Simulation summary

Task: estimate the LAK on r²SCAN geometries result for an O atom (bonded to 2 Ga and 1 Zn at 1.83 to 2.00 Å) in amorphous InGaZnO4 (cooled at 3 K/ps) (defect-free, quenched sample 1) (remark: such values missed their lab check; a learned potential made the glass).
Answer: ¹⁷O C_Q 4.85 MHz

Q: What does r²SCAN on HSE06 geometries give for a nearest-neighbor Al<sub>Si</sub>–N<sub>O</sub> pair in α-quartz silicon(IV) oxide (charge +1, spin 1/2, about C1 symmetry, nucleus: O with 1 Si at 1.59 Å and 1 Al at 1.69 Å, 2.61 Å from the atom with the most spin)?
A: The ¹⁷O quadrupolar coupling constant C<sub>Q</sub> is -2.84 MHz and the Voronoi atomic spin population ρ is 0.014 electrons.